Computed values

| crystal | space group | system | functional | distance of the antimony atom from its nominal lattice position [Å] |
|---|---|---|---|---|
| diamond cubic Si | Fd-3m | Sb on Si's site, charge +1 | r2SCAN meta-GGA | 0.01 |
| Ga1 In1 O4 Zn1 | R3m, no. 160 | substitutional antimony on the gallium site, modeled as ordered, charge state q = +2 | r2SCAN meta-GGA | 0.01 |
| zinc-blende GaAs | - | substitutional antimony on the arsenic site, charge state q = 0 | r2SCAN meta-GGA | 0.00 |
| periclase (MgO) | - | substitutional antimony on the magnesium site, net charge +3 e | r2SCAN meta-GGA | 0.00 |